Calculated properties

HSE06 gives VFe2ScN (space group P4/mmm, tetragonal) (remark: doubtful) a volume per atom of 13 Å3/atom.
PBEsol+D3(BJ) predicts that β-tin (+1% equibiaxial strain in (110)) has a DOS near E_F (about ±0.2 eV) of 0.449 states/eV per atom, a mean Fermi speed of 13.05 10⁵ m/s, a direction-averaged Drude plasma frequency of 9.235 eV, a ρ_0λ averaged over transport directions of 8.251 10⁻¹⁶ Ω m², an E_strain of 1.750 meV atom⁻¹ and an average in-plane stress (σ_xx + σ_yy)/2 (tensile > 0) of 1.123 GPa.